DFT results

| Formula | System | Method | Remark | A_iso(⁶⁹Ga) [MHz] | ⁶⁹Ga principal HFCC (smallest in magnitude) [MHz] | ⁶⁹Ga hyperfine principal value (intermediate in magnitude) [MHz] | ⁶⁹Ga hyperfine tensor eigenvalue of greatest magnitude [MHz] |
|---|---|---|---|---|---|---|---|
| amorphous In-Ga oxide (In:Ga = 1:2) | Ga atom (neighbours O at 1.80, 1.86, 1.87 and 1.87 Å; nearest metal Ga at 3.13 Å; 4.53 Å from the defect) at an O vacancy (charge +1; the missing O was bonded to 3 Ga; nearest metals Ga at 1.8 Å, Ga at 2.3 Å, Ga at 2.7 Å, Ga at 2.9 Å and Ga at 3.0 Å) | HSE06 on r²SCAN geometries | not checked against measurements; a learned potential made the glass; it may ionize in a larger cell; this method's Ga and In couplings were 30 to 70% too small in two measured radicals; the isotropic part lacks core polarization; this form is never the stable one in HSE06 | 108 | 105 | 106 | 114 |
| underdense amorphous InGaZnO4 of density 5.53 g/cm³ | Ga atom (neighbours O at 1.84, 1.86 and 1.91 Å; nearest metal Zn at 2.70 Å; 1.58 Å from the defect) with the most spin in its sphere at an O vacancy (charge +1; the missing O was bonded to 2 Ga and 3 Zn; nearest metals Ga at 1.6 Å, Zn at 2.3 Å, Zn at 2.4 Å, Ga at 2.4 Å and Zn at 2.4 Å) | r²SCAN | not checked against measurements; a learned potential made the glass; this method's Ga and In couplings were 30 to 70% too small in two measured radicals; the isotropic part lacks core polarization; this form is never the stable one in HSE06 | 1636 | 1575 | 1581 | 1751 |
| non-crystalline Ga-Zn oxide of metal composition Ga:Zn = 2:1 | Ga atom (neighbours O at 1.83, 1.86 and 1.87 Å; nearest metal Zn at 2.64 Å; 4.53 Å from the defect) with the most spin in its sphere at an O vacancy holding one H (charge 0; as H on metal; the missing O was bonded to 2 Ga and 1 Zn; nearest metals Ga at 1.9 Å, Ga at 2.0 Å, Zn at 2.1 Å, Ga at 2.6 Å and Zn at 3.1 Å) | r²SCAN | not checked against measurements; a learned potential made the glass; this method's Ga and In couplings were 30 to 70% too small in two measured radicals; the isotropic part lacks core polarization; this form is never the stable one in HSE06 | 2154 | 2083 | 2085 | 2295 |
| amorphous In-Ga-Zn oxide (In:Ga:Zn = 1:2:1) | Ga atom (neighbours O at 1.83, 1.83, 1.88 and 1.89 Å; nearest metal In at 2.99 Å; 4.7 Å from the defect) at an O vacancy (charge +1; the missing O was bonded to 1 In and 2 Ga; nearest metals Ga at 1.7 Å, In at 2.7 Å, Ga at 2.9 Å, Ga at 3.0 Å and Zn at 3.1 Å) | r²SCAN | not checked against measurements; a learned potential made the glass; this method's Ga and In couplings were 30 to 70% too small in two measured radicals; the isotropic part lacks core polarization; this form is never the stable one in HSE06 | 56.4 | 54.0 | 54.2 | 61.0 |
| non-crystalline Ga-Zn oxide of metal composition Ga:Zn = 1:1 | Ga atom (neighbours O at 1.83, 1.87, 1.89 and 1.91 Å; nearest metal Ga at 3.08 Å; 4.4 Å from the defect) at an O vacancy holding one H (charge 0; as H on metal; the missing O was bonded to 1 Ga and 3 Zn; nearest metals Zn at 1.7 Å, Zn at 2.0 Å, Ga at 2.2 Å, Zn at 2.7 Å and Ga at 3.3 Å) | LAK on r²SCAN geometries | not checked against measurements; a learned potential made the glass; the isotropic part lacks core polarization; this form is never the stable one in HSE06 | 27.9 | 27.0 | 27.3 | 29.5 |
| non-crystalline Ga-Zn oxide of metal composition Ga:Zn = 5:1 | Ga atom (neighbours O at 1.83, 1.84, 1.86 and 1.87 Å; H at 2.14 Å; nearest metal Ga at 3.20 Å; 2.14 Å from the defect) at interstitial H (charge 0; as H on metal; nearest metals Ga at 2.0 Å, Ga at 2.1 Å, Ga at 2.3 Å, Ga at 2.5 Å and Ga at 3.0 Å) | LAK on r²SCAN geometries | a learned potential made the glass; the isotropic part lacks core polarization; this form is never the stable one in HSE06 | -87.7 | -84.3 | -87.8 | -91.2 |
| amorphous Ga2O3 | Ga atom (neighbours O at 1.87, 1.88, 1.89 and 2.28 Å; H at 1.69 Å; nearest metal Ga at 2.83 Å; 1.69 Å from the defect) at an O vacancy holding one H (charge 0; as H on metal; the missing O was bonded to 3 Ga; nearest metals Ga at 1.7 Å, Ga at 2.0 Å, Ga at 2.2 Å, Ga at 3.0 Å and Ga at 3.4 Å) | LAK on r²SCAN geometries | not checked against measurements; a learned potential made the glass; the isotropic part lacks core polarization; this form is never the stable one in HSE06 | 707 | 679 | 682 | 759 |
| amorphous In-Ga-Zn oxide (In:Ga:Zn = 1:3:2) | Ga atom (neighbours O at 1.80, 1.84 and 1.84 Å; nearest metal Ga at 3.01 Å; 1.86 Å from the defect) with the most spin in its sphere at an O vacancy (charge +1; the missing O was bonded to 1 In and 2 Ga; nearest metals Ga at 1.8 Å, Ga at 1.9 Å, In at 2.7 Å, Zn at 3.4 Å and In at 3.5 Å) | LAK on r²SCAN geometries | not checked against measurements; a learned potential made the glass; the isotropic part lacks core polarization; this form is never the stable one in HSE06 | 823 | 767 | 769 | 933 |